an O vacancy near the interface of amorphous La2O3 on amorphous SiO2, 1.2 Å into the amorphous SiO2 from interface 1, total charge 0, reaction: Si-Si + HF → Si-F + H-Si by r2SCAN (remark: one path at one site in one model; may include a change elsewhere in the stack; not checked against measurements) => EIS relative to neutral site + HF(g) -0.59 eV, energy of the transition state with respect to the neutral site plus free HF 0.93 eV
near-interface Al-O bond (regular, non-defective) in the Al2O3/GaN(0001) stack, 1.1 Å into the amorphous Al2O3 from interface 2, the N face, (000-1), of GaN against Al2O3, total charge 0, reaction: among the atoms of Al-O + HF, a step that breaks Al-O and O-H and forms Al-O and O-H by RPBE (remark: one path at one site in one model; not checked against measurements) => EIS relative to neutral site + HF(g) 1.03 eV, EFS − E(site⁰) − E(HF, gas) 1.40 eV